Simulation summary

Within RPBE, a (11-21)-oriented PrNiIn surface (P-62m) (remark: on the PrNi side of (11−21), with the saddle 0.30 eV below the gas) is found to have an E_a(H2S(g) dissociative adsorption, RPBE) of 0.00 eV.